Calculated properties

mBEEF gives As3 Rh6 Si1 Sr1 (P-6m2) a D(E) averaged from about 0.4 eV below to about 0.4 eV above EF of 0.430 states/eV per atom. r2SCAN-L predicts that Mo substituting for Sc in rock-salt ScSe (Fm-3m) (1 in 16) has a D(E) averaged from about 0.4 eV below to about 0.4 eV above EF of 0.645 states/eV per atom. DFT-HSE06 predicts that Mo_Ta in As1 Fe1 Ta1 (Pnma) (1 in 8) has a D(E) averaged from about 0.4 eV below to about 0.4 eV above EF of 0.284 states/eV per atom. DFT-PBEsol predicts that Cd_Ga (site 2 of 3) in Ca2 Ga4 Ir3 Zn1 (P-4m2) (1 in 16) has a D(E) averaged from about 0.4 eV below to about 0.4 eV above EF of 0.446 states/eV per atom.